Simulation summary

diffusion of the interstitial H along the coincidence interface of C54 TiSi2(001) with bcc Ta(110), matched at 6:15 surface cells, rotated by 10.7°, Ta strained by 1.6% and 0.2%, with a the shortest axis and c the longest / RPBE (remark: the same calculation in r2SCAN missed its lab check; an idealized interface) / energy of the defect at the boundary minus that of the same defect in bulk TiSi2 -0.88 eV
diffusion of the pair of substitutional P and a vacancy on Si sites along the (113) twin boundary in C54 TiSi2, taking a as the shortest and c as the longest cell axis / RPBE (remark: not checked against measurements) / energy of the defect at the boundary minus that of the same defect in bulk TiSi2 -1.66 eV